the intermediate in the aqueous cleavage of the Ge-Ge bond of GeH3-GeH3 (a cluster model of germanium) by water (helped by H3PO4), 3 further explicit waters, etchant at 1 mol/L, direct path with no adduct; at this point: with the bond broken and a new group on the center / ωB97M-V/SMD//B3LYP-D4 / intrinsic atomic orbital charge on the central Ge 0.83 e / intrinsic atomic orbital charge on the leaving Ge -0.28 e / Ge-O Wiberg bond order (new bond) 0.67
one HF molecule on free-standing monolayer h-BN with a four-atom hole (one N and its three neighbours) whose 6 rim atoms each carry one H / RPBE-D3(0) on r²SCAN+rVV10 geometries (remark: r2SCAN+rVV10 missed its lab check on the few such cases measured; partly strain, at r2SCAN+rVV10's lattice constant) / energy relative to the free gas (at the transition state for passing through) 0.193 eV / barrier to pass through the sheet from its physisorption well 0.52 eV
bare (111)-oriented Ir, band of the twist of SiH2 bonded to three Ir (one mode per cell) at the reacting site before the step SiH3* → SiH2* + H* (earlier: SiH4 dissociates at its bond to H), 1.0 nm² surface cell / r²SCAN+rVV10 (remark: such values missed their lab check in r2SCAN+rVV10; one H had left the Si atom beforehand, which the equation doesn't show) / harmonic wavenumber 504 cm-1 / harmonic wavenumber with D in place of H 357 cm-1
the gas-phase abstraction Al(CH3)3 + O → Al(CH2)(CH3)2 + OH / CCSD(T)//ωB97X-D3(BJ) / reaction enthalpy at 298 K -17.0 kJ/mol
MgO in Fm-3m, Au migration by the interstitial mechanism, path: the lowest for long-range travel, charge -1 / DFT-PBEsol (remark: a rival form or path lies close; not checked against measurements) / migration volume (positive if pressure raises the barrier) 1.3 Å³ / slope of the migration barrier with tensile biaxial strain in the (001) plane (minimum over orientations) -294 meV/% / slope of the migration barrier with tensile biaxial strain in the (001) plane (maximum over orientations) 143 meV/% / slope of the migration barrier with tensile strain under uniaxial stress along [110] (minimum over orientations) -174 meV/% / slope of the migration barrier with tensile strain under uniaxial stress along [110] (maximum over orientations) 73 meV/%
beta-Si3N4, Al_Si–H_i pair, μ_tot(q = -1) = 1 μB, μ_tot(q = -2) = 0 μB / HISS (remark: one charge is never the lowest (negative U); it has rearranged away from the named sites; the pair isn't bound at some charges; one vibration describes it poorly; such values missed their lab check) / Huang Rhys factor (charge -1, from the geometry of charge -2) 40 / effective phonon energy (charge -1, along the -1/-2 configuration coordinate) 56 meV / Huang Rhys factor (charge -2, from the geometry of charge -1) 16 / effective phonon energy (charge -2, along the -1/-2 configuration coordinate) 104 meV / emission width at 0 K (electron capture at charge -1) 0.47 eV / emission width at 0 K (hole capture at charge -2) 0.67 eV
ZnTe in F-43m, vacancy of Zn, in its lowest form at each charge / HSEsol (remark: the spin is unsure; not checked against measurements) / lowest principal value of the elastic dipole (positive if it expands the crystal) (charge 0) -5.2 eV / middle principal value of the elastic dipole (positive if it expands the crystal) (charge 0) 0.6 eV / highest principal value of the elastic dipole (positive if it expands the crystal) (charge 0) 2.1 eV
dangling bond on an In atom bonded to two P and one O, close to the interface of In-terminated InP(001) with Al2O3, 0.4 Å into the InP from interface 2, the lower cation-terminated (001) face of InP against Al2O3, total charge 0, reaction: In• + NH3 → In-NH2 + H / HISS (remark: one path at one site in one model; the released atom ends up bonded, not free; not checked against measurements) / energy of the transition state relative to the neutral dangling bond alone and NH3 in the gas 1.61 eV / energy of the final state relative to the neutral dangling bond alone and NH3 in the gas 0.70 eV
MoI4 on the CH3-modified Mo3Si(110) slab (silicon termination, initial CH3 surface density 7.4 per nm²), supercell area of 1.35 nm² / rev-vdW-DF2 (remark: the layer has a lower arrangement that the search missed) / net Bader charge on the adsorbate -0.09 e / work function change on adsorption 0.38 eV / highest harmonic wavenumber of the adsorbate 255 cm-1
wurtzite Zn0.67Mg0.33O with In on 4.17% of the cation sites and compensating vacancies on 2.08% of the cation sites, stress-free, one quasi-random Zn29Mg16In2O48 cell / DFT-PBEsol (remark: not checked against measurements) / lattice constant a 3.277 Å / lattice constant c 5.124 Å
a single Sb adatom on graphene / transition-state theory on rev-vdW-DF2 (remark: the same calculation in r2SCAN+rVV10 missed its lab check on barriers; a barrier under about 0.01 eV isn't resolved; the search for paths was incomplete; the prefactor is assumed, and may be tenfold off; only a scale, as the barrier is under 3 kT) / rate per path of hopping in the easiest direction (25 °C) 6e+12 s⁻¹ / rate per path of hopping in the easiest direction (100 °C) 7.5e+12 s⁻¹ / rate per path of hopping in the easiest direction (250 °C) 1.1e+13 s⁻¹ / rate per path of hopping in the easiest direction (400 °C) 1.4e+13 s⁻¹
Nb in Im-3m, K on Nb's site / DFT-r2SCAN / Bader charge of K 0.44 e / magnetic moment of K 0 μB / relaxation volume 11.6 Å³ / shortest K-Nb distance 3.03 Å